Computed values

When PF2(ads) → PF(ads) + F(ads) on CoSi2(110) with mixed Co/Si termination is calculated with harmonic transition-state theory on RPBE//rev-vdW-DF2, the log10(k_1/s⁻¹), forward step, T = 200 °C is 6.3, the log10(k_1/s⁻¹), forward step, T = 300 °C is 7.5, the log10(k_1/s⁻¹), forward step, T = 400 °C is 8.4 and the log10 of the reverse reaction rate per site in s⁻¹ at unit coverages and 300 °C is 2.0.
When the reaction HCOOH* → HCOO* + H* on Ru(0001) precovered with 1.3 cod per nm² (1.59 nm² cell, cod: 1,5-cyclooctadiene) is calculated with harmonic transition-state theory on rev-vdW-DF2 (remark: this method missed its lab check on clean surfaces' barriers), the log10(k_1/s⁻¹), forward step, T = 200 °C is 13.0, the log10(k_1/s⁻¹), forward step, T = 300 °C is 13.0, the log10(k_1/s⁻¹), forward step, T = 400 °C is 13.0 and the log10 of the reverse reaction rate per site in s⁻¹ at unit coverages and 300 °C is 2.4.